DFT results

Formula, Symmetry, Case, Method, Surface energy γ [J/m^2]
ordered Cd0.4Zn0.6S0.6Te0.4(11-20), R3m, 4.1 Å film, SevenNet-l3i5 (machine-learned potential), 0.12